DFT results

Within vdW-DF-cx, neutral antisite chromium on the zinc sublattice (CrZn) in tetragonal Co2 Cr1 Zn2 [#139] (vs. pure elements, 25 atoms/cell) (remark: doubtful: it includes the strain energy of another functional's geometry) is found to have a defect formation enthalpy ΔHf of 1.2 eV. cubic Bi1 C1 La3 [#221] was studied in PBEsol, where its bulk modulus equals 66 GPa. Within PBEsol, a neutral Sn interstitial in La5Ir2Sn [Fmmm] (32-atom cell) is found to have a density of electronic states g(E) within roughly 0.4 eV on either side of the Fermi level of 0.878 states/eV per atom. trigonal Ba1 Fe1 H8 Mg2 [#164] was studied in r2SCAN, where its computed largest spacing between adjacent energy levels near the Fermi level equals 1.922 eV and its computed electronic gap between occupied and empty levels equals 1.922 eV. tetragonal Br17 Cl1 Cs6 Ti3 Tl3 [#107] was studied in MGGAC, where its largest local spin magnetic moment μ_spin equals 0.944 Bohr magnetons. Within r2SCAN+rVV10, a neutral vacant oxygen site (VO) in trigonal Ge1 I1 O6 Rb1 [#149] (vs. pure elements, 27 atoms/cell) is found to have a defect formation enthalpy ΔHf of 1.8 eV. Within PBEsol, the (110) surface of CoPt2 [I41/amd] (4.0 Å film) is found to have a surface energy γ of 2.4 J/m^2. Within r2SCAN, substitutional sulfur on the nitrogen site (SN) (site 3 of 3) in tetragonal C1 N3 Nb2 Ti2 [#99] (1 out of 12) is found to have a lattice constant a of 3.098 angstrom, a cell length c of 9.005 angstrom, a ⟨dNN⟩ (dopant site, 6-fold coordination) of 2.468 angstrom and a change in average atomic volume of 4.901 %. Within OFR2, KMgSbCl6 [P312] is found to have a formation enthalpy of -1.6 eV/atom. The (11-20) facet of rhombohedral Sc2 Se1 Si1 [#166] (11.3 Å thick) was studied in HSE12s, where its computed band-gap energy equals 0.0 eV. Within HSE12+SOC, monoclinic N4 Nb1 O2 Ta1 Y2 [#6] (remark: doubtful) is found to have an electron effective mass of 1.06 m_e. Li3Ta2NbCo3Al3 [Imm2] was studied in HSE06, where its density equals 7.980 g cm⁻³, its mean nearest-neighbour (NN) spacing equals 2.539 angstrom, its lattice constant a equals 4.159 angstrom, its length of lattice vector b equals 12.48 angstrom, its cell length c equals 5.882 angstrom and its average distance d_avg from Ta to the 8 nearest atoms equals 2.549 angstrom. Within PET-OMat-S (machine-learned potential), substitutional chlorine on the iodine site (ClI) (site 1 of 2) in orthorhombic CsCrI3 (cesium chromium triiodide) [#60] (1 out of 24) (remark: doubtful: a reported test of magnetic order or of stability may not show what is said of it) is found to have a substitution energy of -1.1 eV. Substitutional sodium on the silver site (NaAg) in cubic AgBC4N4 (silver tetracyanoborate) [#215] (1 out of 4) was studied in HSE06, where its lattice constant a equals 5.815 angstrom, its ⟨dNN⟩ (dopant site, 4-fold coordination) equals 2.371 angstrom and its change in average atomic volume equals 1.493 %. Within r2SCAN, neutral hydrogen at an interstitial site (H_i) in cubic Ba4 Li1 O12 Ta3 [#229] (40-atom host supercell) is found to have a largest displacement of a host atom of 0.333 angstrom. The (100) facet of orthorhombic As1 S2 Y3 [#71] (5.9 Å thick) was studied in PBEsol, where its density of electronic states g(E) within roughly 0.2 eV on either side of the Fermi level equals 0.355 states/eV per atom. Within BEEF-vdW, Ni substituting for Ir in RuIr [I41/amd] (1 in 16) (remark: doubtful) is found to have a substitution energy of 0.4 eV. HfTa2TiO8 [Cm] was studied in r2SCAN, where its lattice constant a equals 10.69 angstrom, its length of lattice vector b equals 3.873 angstrom and its cell length c equals 8.043 angstrom. TaNi5 [P2/m] was studied in SOGGA, where its density of electronic states g(E) within roughly 0.4 eV on either side of the Fermi level equals 0.889 states/eV per atom. Within PBEsol, the (10-10) facet of hexagonal Po1 Zr1 [#194] (9.8 Å thick) is found to have a work function Φ of 3.6 eV. Within rev-vdW-DF2, the (110) facet of orthorhombic Ba2 Bi2 Mg1 [#36] (19.2 Å thick) is found to have a VBM depth below vacuum of 3.1 eV. Within HSE06, substitutional lithium on the iron site (LiFe) in cubic Fe3 Ge1 [#221] (1 out of 24) (remark: doubtful) is found to have a substitution energy of 0.1 eV. triclinic Ag1 Au3 Hg2 O8 [#2] was studied in optB88-vdW (remark: doubtful), where its mh* (harmonic average over directions) equals 3.746 m_e. Within HSE06, monoclinic Cd2 Cu1 Ga1 S1 Te3 [#8] is found to have a formation enthalpy of -0.5 eV/atom. Neutral antisite phosphorus on the sulfur sublattice (PS) (next to 2 Cu and 2 Pt) in orthorhombic Cu1 P1 Pt1 S2 [#36] (vs. pure elements, 30 atoms/cell) was studied in r2SCAN, where its defect formation enthalpy ΔHf equals 1.0 eV. Within HSE06, tetragonal C1 Fe1 Ga1 La2 [#123] is found to have a density of electronic states g(E) within roughly 0.4 eV on either side of the Fermi level of 0.555 states/eV per atom, a spin polarization around the Fermi energy of 12.41 % and a largest local spin magnetic moment μ_spin of 2.846 Bohr magnetons. The (100) facet of orthorhombic Mg1 S2 Te1 Zn2 [#44] (10.0 Å thick) was studied in r2SCAN+D4, where its surface energy γ equals 0.5 J/m^2. A 2D form of monoclinic Nb2 Pt1 Se6 [#12] (1 ML) was studied in r2SCAN+D3(BJ) (remark: doubtful), where its work function Φ equals 5.2 eV. A 2D form of monoclinic PtTe2 (platinum ditelluride) [#12] (1 ML) was studied in r2SCAN+D3(BJ), where its cleaving energy equals 0.4 J/m^2. The (10-10) facet of hexagonal Re1 Si1 Ta1 [#189] (5.9 Å thick) was studied in PBEsol, where its work function Φ equals 4.7 eV. Au substituting for Co (site 5 of 5) in IrCo14Ni [P4/mmm] (1 in 28) was studied in r2SCAN+rVV10 (remark: doubtful: it includes the strain energy of another functional's geometry), where its substitution energy equals 1.0 eV. Within PET-OMat-S (machine-learned potential), a neutral vacant silver site (VAg) (13-fold site) in monoclinic Ag2 Al4 Cu3 Ti1 [#8] (vs. pure elements, 30 atoms/cell) is found to have a defect formation enthalpy ΔHf of 0.6 eV.